Computed values

At the r2SCAN level, an O atom (bonded to 1 In, 1 Ga and 1 Zn at 1.86 to 2.11 Å) in underdense amorphous InGaZnO4 of density 5.24 g/cm³ (quenched structure 8, no defects) (remark: such values missed their lab check; a learned potential made the glass) shows a quadrupole coupling C_Q of ¹⁷O of 3.18 MHz and a field-gradient asymmetry η of 0.08.